Simulation summary

I4/mmm NbPd3(001) on I-42m Cu2ZnGeSe4(001) by r²SCAN+rVV10 with HSE06 band edges (remark: this method failed a lab check: a barrier's change between two metals on one substrate) -> electron barrier 0.37 eV, hole barrier 0.42 eV
Al in place of Si at the interface of NiSi2(111) on Si(111), type B, 1.95×10¹⁴ per cm² by HSE06 hybrid DFT (remark: an idealized interface; the same calculation in r2SCAN failed its lab check) -> electron barrier 1.02 eV, hole barrier 0.13 eV
hafnium(0001) bonded to rock salt-structured calcium oxide (001) by r²SCAN+rVV10 with HSE06 band edges -> electron barrier 1.31 eV
Ge in place of Si at the interface of Er3Si5(0001) on Si(111), 1.3×10¹⁴ per cm² by r2SCAN meta-GGA (remark: an idealized interface; this method failed its lab check) -> electron barrier 0.09 eV, hole barrier 0.69 eV